Simulation summary

* polar orthorhombic (Pca21) ZrO2 with Be on 3.12% of the cation sites and compensating vacancies on 1.56% of the O sites, (001) film at 0% biaxial strain, one quasi-random Zr31BeO63 cell: r²SCAN+rVV10 average Bader charge per Be atom 1.76 e, average Bader charge per Zr atom 2.69 e, average Bader charge per O atom -1.35 e